According to r2SCAN+rVV10, potassium cadmium bismuth hydride (K2CdBiH) in P21/m, no. 11 has a conduction-band effective mass along b of 0.10 mₑ, an effective mass of conduction electrons along a direction inclined 20° to the reciprocal lattice vector a* of 0.55 mₑ and an electron effective mass at 20° from the c axis of 2.7 mₑ.